First-principles data

Calculations on Ca2Pd4P3 (I-4m2) with r²SCAN yield a plasma frequency of 3.35 eV, a rms Fermi velocity of 4.86 ×10⁵ m/s, a resistivity times mean free path of 21.8 ×10⁻¹⁶ Ω m², a lowest plasma frequency of 2.14 eV, a highest plasma frequency of 3.82 eV and a resistivity times mean free path along best axis of 17.0 ×10⁻¹⁶ Ω m².